Calculated properties

| Crystal | Space group | Method | Result |
|---|---|---|---|
| Tl3GeF7 | Cm, #8 | r²SCAN + SOC | r2SCAN band gap with spin-orbit coupling 3.53 eV |
| Mo3Cr2MnB4 | Amm2, #38 | DFT (r2SCAN) | NN B–B separation 1.84 angstrom; Mn–B nearest-neighbor distance 2.25 angstrom; Cr–B nearest-neighbor distance 2.27 angstrom; Mo–B nearest-neighbor distance 2.31 angstrom |
| CaAg7Zn5 | Imm2 | DFT (r2SCAN) | per-atom electron population of the occupied Ag(4d) states 9.9; occupied Ag 4d band center relative to the Fermi level -5.10 eV; per-atom electron population of the occupied Zn(3d) states 10; occupied Zn 3d band center relative to the Fermi level -7.72 eV |
| YZrIn2 | Cmmm | DFT (r2SCAN) | average Bader volume per Y atom 17.4 Å3; average Bader volume per Zr atom 20.3 Å3; average Bader volume per In atom 29.1 Å3 |
| Y2Cu2Al | Immm | DFT (r2SCAN) | site-resolved magnetic moment (Y) 0.08 μB |
| C15H14Cl2CuN6O2 | P-1, #2 | r²SCAN+rVV10 | modulus of rigidity 5.3 GPa; Young's modulus (Y) 14.2 GPa; Poisson's ratio 0.34; density ρ 1.76 g cm⁻³; bulk modulus 12.3 GPa; universal anisotropic index 2.7 |
| Zr3Cu4Sn4 | Immm, #71 | DFT (r2SCAN) | interband ε_2 averaged over 800–2500 nm 23 |
| C9H12N4S2 | Fdd2, #43 | r²SCAN+rVV10 | Bader partial charge averaged over C sites 0.46 e; Bader partial charge averaged over H sites 0.10 e; Bader partial charge averaged over N sites -1.30 e; Bader partial charge averaged over S sites -0.07 e |